Computed values

According to r2SCAN on HSE06 geometries, Ge incorporated on the Al sublattice complexed with O incorporated on the N sublattice in wurtzite aluminium nitride (P6_3mc) (charge -1, spin 1/2, about C1 symmetry, nucleus: Al with 4 N at 1.88 to 1.90 Å, 5.15 Å from the atom with the most spin) (remark: this charge is never the stable one) has a ²⁷Al quadrupolar coupling constant of 2.07 MHz and a local spin population from Voronoi analysis of 0.007 electrons.